Si: the Si(001) surface with 3 N and 2 H added, structure 66cdfc
functional: PBEsol
energy from the start: -2.76 eV